Ba3SrTa2O9 (P-3m1), Al_Ta center, 1 out of 4 / DFT (PBEsol) / net spin moment of the cell 2 μB / largest spin moment on one atom 0.481 μB
CsLiHgSe2 (Cmme), Cu_Hg center, 1 out of 6 / DFT-LDA / net spin moment of the cell 0.999 μB / largest spin moment on one atom 0.222 μB
2H-VSe2 (P63/mmc), neutral Se interstitial, 24-atom cell / DFT-LDA (remark: doubtful: the moment doesn't fit the electron count, so bands are partly filled on this k-mesh) / net spin moment of the cell 2.866 μB / largest spin moment on one atom 0.582 μB
In4Ga4Se7Te (Pm), Pb_In center (site 1 of 4), 12.5% Pb doping / r2SCAN+D3(BJ) (remark: doubtful) / net spin moment of the cell 0.185 μB / largest spin moment on one atom 0.033 μB
KTeOF3 (P2_1), In_Te center, 25% In doping / DFT (PBEsol) / net spin moment of the cell 1 μB / largest spin moment on one atom 0.856 μB
high-temperature hexagonal BaAl2O4, Fe_Al center, 8.33% Fe doping / r2SCAN meta-GGA / net spin moment of the cell 4.999 μB / largest spin moment on one atom 3.989 μB
SeO2 (Pmc2_1), Sb_Se center (site 2 of 2), 1 out of 8 / PBEsol+D3(BJ) / net spin moment of the cell 1 μB / largest spin moment on one atom 0.187 μB
monoclinic Ga2O3, Ni_Ga center (6-fold site), 25% Ni doping / r2SCAN meta-GGA / net spin moment of the cell 1 μB / largest spin moment on one atom 0.932 μB
YSc2AlN4 (C2/m), V_Sc (q = 0) center, 32-atom simulation cell / LAK (remark: doubtful: the moment doesn't fit the electron count, so bands are partly filled on this k-mesh) / net spin moment of the cell 2.081 μB / largest spin moment on one atom 0.487 μB
CaNiN (P4_2/mmc), Cu_Ni center, 1 out of 8 / DFT (PBEsol) (remark: doubtful) / net spin moment of the cell 0.740 μB
Bi4V2O11 (P-1), Mg_Bi center (site 2 of 2), 1 out of 8 / r2SCAN+rVV10 / net spin moment of the cell 1 μB / largest spin moment on one atom 0.140 μB
ZrTi3Se8, neutral Ti vacancy in a sheet, 36-atom cell / SCAN+rVV10 (remark: doubtful: the moment doesn't fit the electron count, so bands are partly filled on this k-mesh) / net spin moment of the cell 1.5 μB / largest spin moment on one atom 0.368 μB
Li2TaNbO6 (R3), Zr_Ta center, 1 out of 4 / PBEsol+U / net spin moment of the cell 0.999 μB / largest spin moment on one atom 0.097 μB
RbAgZnS2 (Cmme), V_Zn (q = 0) center, 40-atom simulation cell / optB88-vdW (remark: doubtful: the moment doesn't fit the electron count, so bands are partly filled on this k-mesh) / net spin moment of the cell 0.829 μB / largest spin moment on one atom 0.130 μB
MgCd3Te4 (Pm), vanadium incorporated on the Cd sublattice (site 3 of 3), 1 out of 12 / TM / net spin moment of the cell 3 μB / largest spin moment on one atom 2.518 μB
Ga7AlAsSb7 (R3m), Al_Sb (q = 0) center (site 7 of 7), 48-atom simulation cell / DFT-LDA (remark: doubtful: the moment doesn't fit the electron count, so bands are partly filled on this k-mesh) / net spin moment of the cell 0.655 μB / largest spin moment on one atom 0.098 μB